DFT results

With ωB97M(2)//ωB97M-V, we obtain for the gas-phase reaction TeI2 + NH3 → TeI(NH2) + HI (remark: not checked against measurements; the saddle lies below the separated products; the barrier from the reactants' complex may be much higher) an enthalpy of activation at 298 K (one step, relative to separated reactants) of 71.6 kJ mol⁻¹.
With PW6B95-D3(BJ)//ωB97X-D3(BJ), we obtain for the gas-phase oxidative addition RhCp + NH3 → RhH(NH2)Cp (remark: the same calculation in ωB97M-V missed its lab check on activation energies) an activation enthalpy ΔH‡ at 298 K for the singlet pathway from isolated reactants of 26.6 kJ mol⁻¹.
Calculations on the gas-phase reaction SbH2(OMe) → SbH3 + HCHO with ωB97M-V//PBE0-D3(BJ) (remark: not checked against measurements) yield a single-step enthalpy barrier at 298 K of 239.7 kJ mol⁻¹, an activation Gibbs energy ΔG‡ at 298 K and 1 bar for a single step of 241 kJ mol⁻¹, an activation Gibbs energy ΔG‡ at 500 K and 1 bar for a single step of 241 kJ mol⁻¹ and an activation Gibbs energy ΔG‡ at 700 K and 1 bar for a single step of 242 kJ mol⁻¹.
Calculations on the gas-phase reaction PH2(NHtBu) → PH2(NH2) + Me2C=CH2 with r2SCAN-D4//PBE0-D3(BJ) (remark: not checked against measurements) yield a single-step enthalpy barrier at 298 K of 259.9 kJ mol⁻¹.
Calculations on the gas-phase reaction SiH2Br2 + H2O → SiHBr2(OH) + H2 with ωB97M-V//PBE0-D3(BJ) (remark: not checked against measurements; the barrier from the reactants' complex may be much higher) yield an enthalpy of activation at 298 K (one step, relative to separated reactants) of 133.2 kJ mol⁻¹, a ΔG‡ (298 K, 1 bar), one step, relative to separated reactants of 176 kJ mol⁻¹, a ΔG‡ (500 K, 1 bar), one step, relative to separated reactants of 205 kJ mol⁻¹ and a ΔG‡ (700 K, 1 bar), one step, relative to separated reactants of 235 kJ mol⁻¹.
Calculations on the gas-phase reaction MoCp2 + HOSiH2OSiH2OH → MoH(OSiH2OSiH2OH)Cp2 (second reactant: a molecular model of a pair of neighbouring silanols; surface modeled: silica) with ωB97M-V//ωB97X-D3(BJ) (remark: not checked against measurements; a proton relay through the neighboring OH wasn't searched, and can be far lower) yield an activation enthalpy ΔH‡ at 298 K for the singlet pathway from isolated reactants of 11.3 kJ mol⁻¹.
With CCSD(T)//ωB97X-D3(BJ), we obtain for gas-phase ligand exchange between HfI4 and Si2H6 to form HfHI3 and SiH3SiH2I (remark: not checked against measurements; the saddle lies below the separated products; its basis overbinds saddles with such heavy atoms, so the barrier is probably too low) an activation enthalpy ΔH‡ at 298 K for the singlet pathway from isolated reactants of 93.4 kJ mol⁻¹.
Calculations on the gas-phase reaction P(NMe2)3 → PH(NMe2)2 + MeN=CH2 with CCSD(T)//PBE0-D3(BJ) (remark: not checked against measurements) yield a single-step enthalpy barrier at 298 K of 265.8 kJ mol⁻¹.
Calculations on the gas-phase reaction Ga(NEtMe)3 + NH3 → Ga(NH2)(NEtMe)2 + HNEtMe with PBE0-D3(BJ) (remark: not checked against measurements; the saddle lies below the separated products; the reactants first form a complex; the barrier from the reactants' complex may be much higher) yield an enthalpy of activation at 298 K (one step, relative to separated reactants) of -17.1 kJ mol⁻¹ and an entropy of the transition state relative to the separated reactants at 298 K and 1 bar, single step of -163 J/(mol K).
Calculations on the gas-phase reaction SnH3(tBu) → SnH4 + Me2C=CH2 with ωB97M(2)//PBE0-D3(BJ) (remark: not checked against measurements) yield a single-step enthalpy barrier at 298 K of 348.8 kJ mol⁻¹.
Calculations on the gas-phase reaction Cu(hfac)2 → Cu(hfac)(CF3) + CF3C(O)CHCO (hfac: hexafluoroacetylacetonate) with rev-vdW-DF2//PBE0-D3(BJ) (remark: the same calculation in ωB97M-V missed its lab check on main-group barriers; the saddle lies below the separated products; a bond opens before this saddle, over an unknown barrier) yield a single-step activation enthalpy at 298 K of 199.7 kJ mol⁻¹.
Calculations on the gas-phase reaction Ta(CH3O)5 → Ta(CH3O)3(HCHO) + CH3OH with ωB97M(2)//PBE0-D3(BJ) (remark: the same calculation in ωB97M-V missed its lab check on main-group barriers) yield a single-step activation enthalpy at 298 K of 186.6 kJ mol⁻¹.